Calculated properties

| Compound | Symmetry | Case | Method | Remark | Result |
|---|---|---|---|---|---|
| Ag1 In1 Sr6 | C2/m | H_i⁰ defect, 32-site supercell | HSE06 | - | density of states N(E) averaged over approximately EF ± 0.4 eV 0.777 states/eV per atom |
| SrMgTiPt2 | I-4m2 | (100) surface, 8.5 Å film | r2SCAN+SOC | doubtful: it includes the strain energy of another functional's geometry | γ_surf 1.24 J m-2 |
| Ag1 Cd1 Cu1 I4 | C2 | - | HSE06 | - | conduction-band effective mass 0.28 m_0 |
| Co1 Cu8 | I4/mmm | (100) facet, 11.3 Å slab | LDA | - | electron work function 4.61 eV |
| Ca3Al2O6 | I4/mmm | - | SevenNet-0+D3(BJ) (machine-learned potential) | - | bulk elastic modulus 130 GPa |
| ZnIn2S2Se2 | P1 | As substituting for Se (site 2 of 2), 1 in 10 | DD-RSH-CAM | - | calculated maximum gap around the Fermi energy 1.745 eV; calculated energy gap between occupied and unoccupied states 1.745 eV; total magnetization of the cell 1 μ_B; largest local magnetic moment (spin contribution) 0.439 μ_B |
| In2Al2N3P | Pm | neutral In-on-Al antisite (site 2 of 4), 32-atom cell, from the pure elements | HSE06 | doubtful: it includes the strain energy of another functional's geometry | energy of formation 2.81 eV |
| Ag3 Al2 Zn4 | C2/m | Pt_Ag defect (next to 2 Ag, 4 Al and 6 Zn), 1/12 substitution | r2SCAN | doubtful: the k-mesh, or the interpolation on it, may be too coarse | a 12.10 Å; b-axis lattice constant 3.899 Å; cell parameter along the c axis 6.233 Å |
| Au2 Cu1 Sc3 | P-3m1 | Hf_Sc defect (next to 4 Au and 4 Cu), 16.7% Hf doping | rSCAN | - | density of states N(E) averaged over approximately EF ± 0.4 eV 0.741 states/eV per atom |
| MgPtNiAl | F-43m | (110) surface, 4.3 Å film | r2SCAN+rVV10 | - | γ_surf 1.51 J m-2 |
| Sc4Rh2AuCu | R-3m | (10-10) surface, 5.3 Å film | r2SCAN | - | average nearest-neighbor distance 2.621 Å; separation of the film's two opposite outermost atomic planes 4.029 Å; minimum interatomic distance 2.564 Å |
| ordered MnRu2Sb0.25As0.75 | Pm-3m | - | PBEsol | - | E_f -0.09 eV per atom |
| Al5 Ni3 Pt2 | P4/mmm | (101) facet, 5.8 Å slab | r2SCAN | - | γ_surf 2.09 J m-2 |
| Mg2Ag2In | - | (100) film, about 8 Å thick (on the ordered crystal's own axes) | SCAN+rVV10 | - | density of states N(E) averaged over approximately EF ± 0.2 eV 0.369 states/eV per atom |
| I2 S1 Sb2 Se1 | Pm | 2D form, 1-layer | r2SCAN+D3(BJ) | doubtful | conduction-band effective mass 0.44 m_0 |
| TaW3Mo4 | Pmmm | neutral W vacancy (site 1 of 2), 32-atom cell, from the pure elements | HSE06 | doubtful: it includes the strain energy of another functional's geometry | energy of formation 4.59 eV |